DFT results

With PBE+U, we obtain for Rb$_2$VW$_3$O$_{12}$ [No. 8] a max. atomic spin moment m$_s$ of 0.980 μB.